Computed values

Q: What does rev-vdW-DF2//r²SCAN+rVV10 give for the etch step (*C)2(*CH)CH + HF(g) → (*C)2(*CH)CF + H2(g) (HF replacing H) on diamond(100)-(2×1) with 1 H per dimer carbon (2 per dimer) (1.01 nm² slab model) (remark: not checked against measurements)?
A: The binding energy of the reactant to the surface (negative if bound) is -0.12 eV, the reaction energy from separated reactants to separated products is 0.62 eV, the energy change on forming the adsorbed products from the separated reactants is 0.56 eV and the E_des of the gaseous product is 0.05 eV.

Task: estimate the DFT (r2SCAN) result for cubic zinc blende AlN with As replacing 8.33% of the anions (Al48N44As4 supercell, zero stress) (remark: not checked against measurements).
Answer: unit-cell edge length a 4.469 Å

Task: estimate the DFT (PBEsol) result for ZB GaN containing 8.33% lithium and 8.33% tantalum (cation basis) (fully relaxed, single Ga40Li4Ta4N48 SQS) (remark: not checked against measurements).
Answer: total energy relative to the wurtzite structure -19.7 meV per formula unit

Q: What does ωB97M-V/SMD//B3LYP-D4 give for the cleavage of the Hf–O bond by aqueous HF2⁻ in the Hf(OH)3-OHf(OH)3 cluster model of HfO2 (pathway with the entering group first bound to the metal, at 1 M etchant with 3 more explicit waters) (remark: this method missed its lab check; includes the metal's uptake of water; the metal may hold too few waters; forms with a further bridge, which can be much lower, were left out)?
A: The ΔE_el(separated reactants → reactant complex) is -166.9 kJ mol⁻¹, the electronic energy of the first saddle point (Hf–F bond making with H transfer) relative to the separated-reactant asymptote is -161.3 kJ mol⁻¹, the electronic energy of transition state 2, where the hafnium–fluorine bond forms, relative to infinitely separated reactants is -198.2 kJ mol⁻¹, the electronic energy of the second reaction intermediate referenced to the free reactants (before bond cleavage, metal bearing a new non-water ligand) is -268.9 kJ mol⁻¹ and the electronic energy ΔE of the third TS (rupture of the Hf–O bond) measured from the isolated reactants is -204.7 kJ mol⁻¹.

Q: What does DFT (r2SCAN) give for TiAl3 (space group I4/mmm, No. 139) (tI8 D0₂₂, stretched along [001] under uniaxial stress) (remark: past the first instability in r2SCAN)?
A: The lowest normal-mode frequency of a small supercell at tensile strain ε = 22.5% (centre-of-mass translations omitted, negative for an unstable mode) is -1.83 THz.

Task: estimate the transition-state theory on rev-vdW-DF2//r²SCAN+rVV10 result for the etch step (*N)2(*NH)SiBr + HF(g) → (*N)2(*NH)SiF + HBr(g) (HF replacing Br) on β-Si3N4(0001) with surface group densities of 6.0 nm⁻² for NH2 and 6.0 nm⁻² for NH (1.50 nm² slab model) (remark: r2SCAN+rVV10 missed its lab check on barriers).
Answer: log10(k/s⁻¹) for barrier crossing from the adsorbed state at 25 °C -11.8, log10(k/s⁻¹) for barrier crossing from the adsorbed state at 250 °C -0.9 and log10(k/s⁻¹) for barrier crossing from the adsorbed state at 600 °C 4.9

Task: estimate the HSE06 on r²SCAN geometries result for an In atom (bonded to 5 O; to 6 O without the defect; 2.28 Å from the defect) at an O vacancy (charge 0; the missing O was bonded to 3 In; nearest metals In at 1.6 Å, In at 1.9 Å, In at 2.3 Å, In at 3.3 Å and In at 3.5 Å) in amorphous InGaO_x (In/Ga = 2/1) (remark: such values missed their lab check, which had only other elements; a learned potential made the glass).
Answer: ¹¹⁵In nuclear quadrupole coupling constant (C_Q) -109 MHz

Q: What does RPBE//rev-vdW-DF2 give for the reaction TaBr* → Ta* + Br* on Al-terminated Al3Ta(110) precovered with 17.9 Ta per nm² (1.4 nm² cell) (remark: this method puts whole depositions too far uphill)?
A: The surface reaction energy ΔE, each adsorbate in its own cell is -0.27 eV.

Task: estimate the LAK ΔSCF on r²SCAN geometries result for a Ga atom (with a share of the trapped electrons; neighbours O at 1.84, 1.91 and 2.11 Å; nearest metal Zn at 2.46 Å; 1.49 Å from the defect) at an O vacancy with one H 2.2 Å away (charge -1; as H on metal; the missing O was bonded to 1 In, 1 Ga and 2 Zn; the metals nearest to the vacant site are Zn at 1.4 Å, Ga at 1.5 Å, Zn at 2.0 Å, In at 2.4 Å and Zn at 3.4 Å) in amorphous multicomponent oxide with In, Ga and Zn cations in a mole ratio of 4:2:3 (remark: not checked against measurements; a learned potential made the glass; it may ionize in a larger cell; metals trap two of the electrons, and in HSE06 such forms are almost never as stable as charge +1; without the cell's charged background, about 0.2 eV higher per unit of positive charge).
Answer: XPS chemical shift ΔE_b of the Ga 2p level relative to its mean in the defect-free film -0.58 eV

Task: estimate the PBEsol on HSE06 geometries result for calcium substituting for hafnium (Ca_Hf) in monoclinic HfO2 (space group P2_1/c, No. 14) (charge -1, spin 1/2, about C1 symmetry, nucleus: Ca with 7 O at 2.20 to 2.41 Å, part of the defect, 2.28 Å from the atom with the most spin) (remark: this charge is never the stable one).
Answer: ⁴³Ca quadrupolar coupling constant C_Q -1.37 MHz and Voronoi spin population of the atom -0.002 electrons

Q: What does r²SCAN+rVV10 with PBEsol's Born charges and ε∞ give for rutile TiO2 with 4 V for Ti and 1 Ti vacancy in 12 formula units (lowest arrangement found, stress-free, space group P1, the ideal rutile cell's axes a ≤ b, single domain at 0 K and fixed strain) (remark: this method missed its lab check; another form of the cell is lower in this method; the cell is polar, so this may be a frozen ferroelectric's response; undoped rutile TiO2 comes out much too soft)?
A: The dielectric constant along c between fields of ±1 MV/cm is 120, the polarization change ΔP from 0 to 1 MV/cm along the stiffer of the ±c directions is 10.35 μC/cm2, the volumetric energy density stored at a c-axis bias of 1 MV/cm of the stiffer polarity is 5.01 J/cm³, the ΔP_c at 1 MV/cm (E ∥ c, softer sense) is 10.78 μC/cm2 and the ESD at 1 MV/cm (along c, softer polarity) is 5.31 J/cm³.

Task: estimate the RPBE on rescaled r²SCAN geometries result for a self-supporting film (orientation (0001), thickness 1.3 nm) of TaN (space group P-6m2, No. 187) (9-atomic-layer slab, Ta termination on both surfaces, ordered F overlayer adsorbed on the upper one at a coverage of 6.7 atoms/nm², 300 K, current ∥ [11-20]) (remark: not checked against measurements; a slightly lower magnetic state may exist).
Answer: width-normalised Sharvin conductance G_Sh/W 5.17 G₀/nm, Sharvin conductance per unit cross section G_Sh/A 0.306 ×10¹⁵ S/m², per-area ballistic conductance ratio (G/A)/(G/A)_bulk 7.40 and conductivity relative to bulk at the same constant relaxation time 6.14

Q: What does RPBE//rev-vdW-DF2 give for the reaction cyclo[CH(SiH2)CHCHCHCH]* → cyclo[CH(SiH)CHCHCHCH]* + H* on Mo/Si-terminated tetragonal MoSi2(110) (remark: not checked against measurements)?
A: The surface reaction energy ΔE, each adsorbate in its own cell is 0.17 eV.

Task: estimate the DFT (r2SCAN) result for decohesion at a (111) layer of indium atoms substituting for iridium in Ir (space group Fm-3m, No. 225) (3.91 In atoms/nm² (1 per 4 primitive surface cells), charge-neutral supercell, cleaved between atomic layers 2.22 Å apart).
Answer: cohesive stress at a rigid separation of 0.25 Å 32.2 GPa, cohesive stress at a rigid separation of 0.45 Å 37.1 GPa, cohesive stress at a rigid separation of 0.65 Å 34.1 GPa, cohesive stress at a rigid separation of 0.9 Å 26.8 GPa, cohesive stress at a rigid separation of 1.4 Å 13.7 GPa and cohesive stress at a rigid separation of 2.2 Å 4.01 GPa

Q: What does DFT (r2SCAN) give for rutile GeO2 (P42/mnm) containing 7.5×10²⁰ cm⁻³ substitutional Ce on Ge sites (2.08% site fraction) (periodic neutral doping, host r2SCAN lattice, site symmetry 2/m 2/m 2/m, without spin-orbit coupling) (remark: not checked against measurements; another form is close in energy, and other methods may prefer it)?
A: The mean energy of the Ce f level in the conduction band (above the valence band edge) is 3.08 eV, the bottom of the Ce f level in the conduction band (above the valence band edge) is 2.81 eV, the top of the Ce f level in the conduction band (above the valence band edge) is 3.47 eV, the filling of the Ce f level in the conduction band is 0.0 % and the share on Ce of the Ce f level in the conduction band is 92 %.

Task: estimate the LAK ΔSCF on r²SCAN geometries result for a Ga atom (with a share of the trapped electrons; neighbours O at 1.86, 1.89 and 1.91 Å; nearest metal Ga at 2.67 Å; 1.63 Å from the defect) at an O vacancy (charge 0; the missing O was bonded to 3 Ga; nearest metals Ga at 1.6 Å, Ga at 1.7 Å, Ga at 2.3 Å, Ga at 2.9 Å and Ga at 3.1 Å) in amorphous InGaO_x (In/Ga = 1/2) (remark: not checked against measurements; a learned potential made the glass).
Answer: XPS chemical shift ΔE_b of the Ga 2p level relative to its mean in the defect-free film -0.33 eV

Task: estimate the optB88-vdW//rev-vdW-DF2 result for CH3NCH2 adsorbed on the Al-terminated NiAl(100) surface (remark: the same calculation in rev-vdW-DF2 missed its lab check).
Answer: chemisorption or physisorption energy (negative if bound) -2.77 eV and formation energy relative to CH4(g), NH3(g) and H2(g) 0.28 eV

Q: What does PBEsol at r²SCAN's lattice give for a vacancy–hydrogen defect pair (Va_Si–H_i) in zircon (ZrSiO4) (defect charge -3, near-Cs geometry, strictly C1)?
A: The H–O bond length at the defect is 1.004 Å and the H···O distance from the defect H atom to the nearest acceptor it points toward is 1.85 Å.

Task: estimate the DFT (r2SCAN) result for interstitial H near the interface of Hf0.5Zr0.5O2/SiO2 on Si(001) (0.7 Å into the amorphous SiO2 from interface 2, the first interface of SiO2 with Hf0.5Zr0.5O2, bonded to 1 O at charge +1, bonded to 1 Hf at charge -1, Fermi level at the VBM of Si, against H2 molecules) (remark: one site in one model; its depth differs with its charge; not checked against measurements).
Answer: defect formation energy in charge state -1 0.39 eV

Task: estimate the r²SCAN+rVV10 result for an isolated Ta adatom on Cu(111) under 3% biaxial compressive strain.
Answer: shortest interatomic distance to Cu at the top of the lowest hopping barrier 2.35 Å, Δz from the clean surface's topmost atom, at the saddle point of the hop with the lowest activation energy 1.83 Å, net atomic charge from Bader analysis at the saddle of the easiest hop 0.69 e and absolute Hirshfeld spin moment of the adatom at the saddle point of the easiest hop 1.95 μB

Task: estimate the ωB97M-V/C-PCM//B3LYP-D4 result for OH⁻ cleavage of the Si-O bond in Si(OSiH3)(OH)2-OH, a cluster model of SiO2, in aqueous solution (3 additional explicit water molecules, 1 M etchant, associative mechanism) (remark: this method missed its lab check).
Answer: Gibbs energy of activation at 25 °C taken as the largest increase from the reactants or any preceding minimum 50.7 kJ mol⁻¹ and log10 of the per-bond transition state theory rate in s⁻¹ at 25 °C in 1 M etchant 3.9

Q: What does HSE06 (partly with r²SCAN force constants) + T-matrix give for Au on Ge's site in diamond-cubic Ge (space group Fd-3m) (charge -1) (remark: not checked against measurements; rough, as its electronic state depends on the k-points; the force constants are rough)?
A: The lowest resonant phonon-scattering frequency, sharp or broad, from the scattering phase shifts is 1.4 THz.

Q: What does DFT (r2SCAN) give for an O vacancy with added NH near the interface of orthorhombic HfO2(100) on amorphous SiO2 (0.7 Å into the orthorhombic HfO2 from interface 1) (remark: one site in one model; a metastable level in HSE06; the same calculation in HSE06 missed its lab check)?
A: The defect charge transition energy (+1/0) above the valence band edge of orthorhombic HfO2 is 1.31 eV.

Q: What does PBEsol (partly with r²SCAN force constants) + T-matrix give for boron substituting for selenium (B_Se) in zinc-blende ZnSe (space group F-43m, No. 216) (defect charge -1, spin magnetic moment 2 μ_B) (remark: not checked against measurements; the defect's scattering is probably a little low; a charged defect's resonance can depend on the cell's size; leaves out scattering by the defect's spin or reorientation; from a small supercell, whose images affect the defect strongly)?
A: The lowest resonant phonon-scattering frequency, sharp or broad, from the scattering phase shifts is 2.8 THz.

Task: estimate the RPBE + harmonic transition-state theory on rescaled r²SCAN geometries and vibrations result for Ar migration by the interstitial mechanism in Ti5Si3 (space group P63/mcm) (in the slowest direction, within the (001) plane) (remark: not checked against measurements; one saddle of the network is mostly a move of host atoms, with an assumed prefactor).
Answer: log10 of the diffusion coefficient in m²/s at 100 °C -79.1, log10 of the diffusion coefficient in m²/s at 400 °C -46.2, log10 of the diffusion coefficient in m²/s at 800 °C -31.0, diffusion E_a (local Arrhenius slope, 400 °C) 5.45 eV and log₁₀[D₀/(m² s⁻¹)] at 400 °C -5.4

Q: What does LAK on r²SCAN geometries give for an O atom (bonded to 3 Ga at 1.85 to 1.98 Å) in amorphous GaZnO_x (Ga/Zn = 5/1) (defect-free, melt-quenched sample 4) (remark: such values missed their lab check; a learned potential made the glass)?
A: The ¹⁷O quadrupolar coupling constant C_Q is 5.75 MHz.

Task: estimate the DFT (r2SCAN) result for a Ga atom (bonded to 4 O; 3.75 Å from the defect) at an O vacancy (charge +2; the missing O was bonded to 2 In and 1 Ga; nearest metals In at 2.3 Å, In at 2.4 Å, Ga at 3.3 Å, In at 3.4 Å and In at 3.6 Å) in amorphous InGaO_x (In/Ga = 1/1) (remark: such values missed their lab check; a learned potential made the glass).
Answer: C_Q(⁷¹Ga) -14.2 MHz and EFG asymmetry parameter η 0.72

Q: What does rev-vdW-DF2 give for the band of the Si-H stretch of SiH bonded to three Si (2 modes per cell) beside the reacting site before the step SiHCl3(g) → SiHCl2* + Cl* (at two bonded surface atoms (bare Ge and bare Ge)) on otherwise H-terminated Si(110) (A_cell = 1.3 nm²)?
A: The ω_harm (intensity-weighted mean) is 2077 cm⁻¹.

Q: What does DFT (r2SCAN) give for cadmium substituting for carbon (Cd_C) in TiC (space group Fm-3m, No. 225) (remark: not checked against measurements)?
A: The heat of solution of cadmium (references: bulk Cd, diamond-phase carbon) is 5.73 eV.

Task: estimate the ωB97M-V//r²SCAN+rVV10 result for the reaction Sc* + 3 F* + 2 Hdmae(g) → Sc vacancy + ScF(dmae)2(g) + 2 HF(g) (dmae = 2-dimethylaminoethoxide) at a top Sc atom (originally bonded to 5 F) on ScF3(100) at its fivefold site (1.62 nm² cell) (remark: r2SCAN+rVV10 missed its lab check on which materials etch; includes a rearrangement of the surface; the vacancy's form may be peculiar to r2SCAN+rVV10).
Answer: net reaction energy per atom removed 4.81 eV

Task: estimate the hybrid DFT (HSE06) result for beryllium substituting for aluminum (Be_Al) in corundum (Al2O3) (charge +2, spin 3/2, about C3 symmetry, nucleus: Al with 6 O at 1.83 to 2.00 Å, 2.0 Å from the atom with the most spin).
Answer: aluminum-27 nuclear quadrupole coupling eQV_zz/h 6.53 MHz, EFG asymmetry parameter η 0.00, Voronoi spin population of the atom -0.016 electrons, s-projected spin magnetization within the atom's PAW sphere -0.004 electrons, local p-channel spin population (PAW-sphere projection) -0.009 electrons and d-orbital spin population in the atom's PAW sphere -0.004 electrons

Task: estimate the LC-ωPBE-D3(BJ)/SMD//B3LYP-D4 result for the aqueous cleavage of the Ge-Ge bond of Ge(OH)2-Ge on an edge of a ten-atom cage cut from germanium and capped with H, as on a (100) face (a cluster model of germanium) by OH⁻ (3 additional explicit water molecules, 1 M etchant, associative mechanism) (remark: this method missed its lab check; the change with temperature is unreliable; ωB97M-V's barriers for Ge and SiGe are far above those from measured etch rates).
Answer: log10 of the per-bond transition state theory rate in s⁻¹ at 80 °C in 1 M etchant -2.0